Within DFT (PBEsol), rhombohedral Zn3Al [R-3m, rhombohedral] is found to have a resistivity at 300 K of 5.3 μΩ cm. orthorhombic ScTaB2 [Amm2, orthorhombic] was studied in DFT (PBEsol), where its resistivity at 300 K equals 22.9 μΩ cm. Within DFT (r2SCAN), tetragonal SrMgAg [I4/mmm, tetragonal] is found to have a resistivity at 300 K of 15.2 μΩ cm. hexagonal ZrAgSn [P6_3mc, hexagonal] was studied in DFT (PBEsol), where its resistivity at 300 K equals 58.4 μΩ cm. Within DFT (PBEsol), tetragonal MoRh6Sn [P4/mmm, tetragonal] (in the unit cell of MoRh6Ga) is found to have a resistivity at 300 K of 12.7 μΩ cm. Within DFT (PBEsol), SrCu3Ag2 [P6/mmm] is found to have a resistivity at 300 K of 9.6 μΩ cm. Within DFT (r2SCAN), NbSi2C3 [P63mc] (remark: doubtful) is found to have a resistivity at 300 K of 213.2 μΩ cm. V6MoRh [Cmmm] was studied in DFT (r2SCAN), where its resistivity at 300 K equals 16.4 μΩ cm. Within DFT (r2SCAN), trigonal Ti6CN5 [P-31m, trigonal] is found to have a resistivity at 300 K of 26.9 μΩ cm. orthorhombic ScInZr2C4 [Cmmm, orthorhombic] was studied in DFT (r2SCAN), where its resistivity at 300 K equals 35.7 μΩ cm. Hf2CB [I41/amd] was studied in DFT (r2SCAN), where its resistivity at 300 K equals 8.9 μΩ cm. hexagonal ruthenium monoboride (RuB) [P6_3/mmc, hexagonal] was studied in DFT (PBEsol), where its resistivity at 300 K equals 8.6 μΩ cm. WNb2Al9 [Fmmm] was studied in DFT (PBEsol), where its resistivity at 300 K equals 69.6 μΩ cm. Within DFT (r2SCAN), cubic YAuAgMg [F-43m, cubic] (remark: doubtful: two programs disagree under PBEsol) is found to have a resistivity at 300 K of 21.6 μΩ cm. orthorhombic TaVSi [Imma, orthorhombic] was studied in DFT (r2SCAN), where its resistivity at 300 K equals 42.0 μΩ cm. Within DFT (r2SCAN), trigonal Ta5TiCN5 [P3m1, trigonal] is found to have a resistivity at 300 K of 33.1 μΩ cm. CoNiB2 [Amm2] (at 8 GPa) was studied in DFT (PBEsol), where its resistivity at 300 K equals 14.0 μΩ cm. Within DFT (r2SCAN), hexagonal ordered Al0.5In0.5Zr2C [P-6m2, hexagonal] is found to have a resistivity at 300 K of 19.2 μΩ cm. tetragonal MoRu3 [I4/mmm, tetragonal] was studied in DFT (r2SCAN), where its resistivity at 300 K equals 14.4 μΩ cm. Within DFT (r2SCAN), hexagonal Zr4B2SbS [P-6m2, hexagonal] (remark: doubtful) is found to have a resistivity at 300 K of 34.3 μΩ cm. Within DFT (r2SCAN), trigonal MoTa2V3C3 [P3m1, trigonal] is found to have a resistivity at 300 K of 26.6 μΩ cm. Within DFT (PBEsol), hexagonal HfAgIn [P6_3/mmc, hexagonal] is found to have a resistivity at 300 K of 33.7 μΩ cm. Within DFT (PBEsol), orthorhombic SrAgIn [Imm2, orthorhombic] is found to have a resistivity at 300 K of 32.5 μΩ cm. orthorhombic TiPdZn2 [Pmmn, orthorhombic] was studied in DFT (PBEsol), where its resistivity at 300 K equals 45.7 μΩ cm.